DFT results

According to r2SCAN, Ce₄NaN₅ (space group C2/m, #12) has a formation energy of -1.47 eV/atom.

According to r2SCAN, Ca2NiIr3Ga4 (space group P-4m2) has a σ_abs/V for a small spherical nanoparticle in water at λ = 400–700 nm of 18 μm²/μm³ and a σ_abs/V for a small spherical nanoparticle in water at λ = 700–1350 nm of 4.5 μm²/μm³.

At the r2SCAN level, In₆SrBa₄ (space group P-6m2, #187) shows a net spin moment of 0.00 μB/atom.

According to r2SCAN, NiZr (space group Pnma, #62) has a resistivity–mean free path product along the worst axis of 23.4 ×10⁻¹⁶ Ω m².

At the r2SCAN level, NpZn₂HgO₆ (space group P-1, #2) shows a n(Np 5f) per atom summed over filled states of 3.6, a centre of gravity of the occupied Np 5f states with respect to the top of the valence band of -1.56 eV, a n(O 2p) per atom summed over filled states of 4.9 and a centre of gravity of the occupied O 2p states with respect to the top of the valence band of -2.74 eV.

At the r2SCAN level, FeHo₂C₄ (space group Ibam, #72) shows an elastic shear modulus of 72.0 GPa, an E-modulus of 188 GPa, a negative ratio of transverse to axial strain of 0.30, a volumetric mass density of 8.16 g cm⁻³, a bulk modulus (K) of 155 GPa and a universal anisotropy factor AU of 1.1.

At the r2SCAN level, In₄Ti₂Sc (space group I4/mmm, #139) shows an average titanium spin moment with its induced spin polarisation included of 0.95 μ_B.

As measured, Al2Si2O5(OH)4 (kaolinite, P1) has a bulk modulus of 47.9 GPa. At the r2SCAN+rVV10 level, Al2Si2O5(OH)4 (space group Cc) shows a pressure coefficient of the band gap dE_g/dP of 68.3 meV/GPa, a calculated band-gap deformation potential dE_g/d ln V of -3.23 eV, a calculated direct-gap volume deformation potential aV of -2.52 eV and a bulk modulus (K) of 47.3 GPa.

At the r2SCAN level, V2MnIr2CuGa2 (space group P-4m2) shows a principal EFG component Vzz at the Ga site of 1.88 ×10²¹ V/m², an EFG asymmetry parameter η at the Ga site of 0.80, a Ga quadrupolar coupling constant CQ (absolute value) of 7.79 MHz and a highest ν_NQR(Ga) of 4.29 MHz.

At the r2SCAN level, Al9Si2O16(BO3) (space group Cm) shows a bulk modulus B0 of 173 GPa.

According to r2SCAN, Ga₄CuCoSc₂ (space group Amm2, #38) has a mean atoms-in-molecules (AIM) basin volume for Sc of 11.3 Å3, a mean atoms-in-molecules (AIM) basin volume for Co of 15.8 Å3, a mean atoms-in-molecules (AIM) basin volume for Cu of 15.8 Å3 and a mean atoms-in-molecules (AIM) basin volume for Ga of 17.4 Å3.

According to r2SCAN, Ca₂GeAs₂ (space group P2₁/c, #14) has a bulk modulus B0 of 47 GPa.